| formula | space group | system | method | remark | result | expt. |
|---|---|---|---|---|---|---|
| Ti6CN5 | P2/m | Cr substituting for Ti (site 2 of 4), 1 in 12 | DFT-PBEsol | - | average DOS within approximately ±0.4 eV of the Fermi level 0.412 states/eV per atom; spin polarization near the Fermi level 0.94 %; net spin magnetisation per cell 1.46 Bohr magnetons; highest spin moment of any atom 1.970 Bohr magnetons | - |
| ZrFePdSi₂ | I4̄m2 | (100) facet, 3.9 Å thin film | PBE+rVV10L | doubtful: it includes the strain energy of another functional's geometry | surface energy per unit area 2.15 J m-2 | - |
| Fe₃Pt₂Pd₃Ni₄ | P2/m | - | DFT (LDA) | doubtful: it includes the strain energy of another functional's geometry | ΔE_f -0.06 eV per atom | - |
| TiTaC₂ | P4/mmm | (110) facet, 8.8 Å thin film | DFT (r2SCAN) | - | workfunction 3.79 eV | - |
| CoCuSi₂ | Pmc2₁ | Ni_Co center, 1 out of 8 | r²SCAN+rVV10 | - | average DOS within approximately ±0.4 eV of the Fermi level 0.289 states/eV per atom | - |
| rock-salt ScSb | Fm-3m | - | DFT-PBE | - | average DOS within approximately ±0.2 eV of the Fermi level 0.182 states/eV per atom; avg. Fermi velocity v_F 6.532 10⁵ m/s | - |
| ScIn₃O₆ | Pc | - | MACE-MPA-0 (machine-learned potential) | - | ΔE_f -2.17 eV per atom | - |
| rock-salt LiBr | Fm-3m | - | DFT-PBE | - | average ε_∞ 3.419; static refractive index n(0) averaged over directions 1.849; signed birefringence (n_ε − n_ω) 0.000 | electronic permittivity 3.2 (square of refractive index), refractive index 1.78 (rocksalt, single crystal) |
| CuSnO₂ | P4mm | two-dimensional (2D) nanosheet, N = 3 layers | PBE+D3(BJ) | doubtful | average DOS within approximately ±0.2 eV of the Fermi level 0.349 states/eV per atom | - |
| GaS | - | As substituting for S in a sheet, 1 in 18 | DFT-PBEsol | - | unit-cell edge length a 3.624 Å; thickness t measured between outermost atomic centres 4.695 Å; mean distance between the dopant and its 3 nearest neighbours 2.395 Å; relative variation of the area per atom 1.627 % | - |
| GaAl₄P₅ | Imm2 | neutral V_Al center (site 1 of 2), 30-atom supercell, referenced to the pure elements | PBEsol+D3 | doubtful: it includes the strain energy of another functional's geometry | formation energy 5.10 eV | - |
| ZrMo₂O₈ (zirconium molybdate) | P3̄m1 | two-dimensional (2D) nanosheet, 1-layer | PBE0@PBE | - | calculated electronic band gap 5.75 eV | - |
| 1T-NiTe2 | P-3m1 | (10-10) surface, 13.3 Å film | DFT-PBEsol | doubtful | average DOS within approximately ±0.2 eV of the Fermi level 0.574 states/eV per atom | - |
| InPb | R3̄m | (112̄0) facet, 14.0 Å thin film | RPBE | - | workfunction 3.35 eV | - |
| AlB2-type CrB2 | P6/mmm | - | DFT-PBEsol | - | crystallographic density D_x 5.521 g cm⁻³; mean nearest-neighbor separation 1.888 Å; Cr–neighbour distance averaged over the 12 closest atoms 2.247 Å | density 5.2 g/cm³ (ceramic, bulk density) |
| Ga₂C₃N₆ | R3̄c | - | rev-vdW-DF2 | doubtful: it includes the strain energy of another functional's geometry | ΔE_f -0.07 eV per atom | - |